Calculated properties

* Nb(110) bearing 7.3 terrace F per nm², etch step *NbO + *F → NbOF(g) (the Nb is an adatom, and takes F from the terrace), lateral cell area of 1.23 nm²: r²SCAN+rVV10 r(Nb-F) at the TS, bond formed 2.51 Å, r‡(Nb-F), shorter of two cleaved bonds 2.35 Å, r‡(Nb-F), longer of two cleaved bonds 3.00 Å, minimum possible magnitude of the TS imaginary frequency 142 1/cm